{"compound": "BiFO2Pb", "space_group": "P3m1", "method": "r2SCAN+rVV10", "energy above the convex hull [meV/atom]": 34}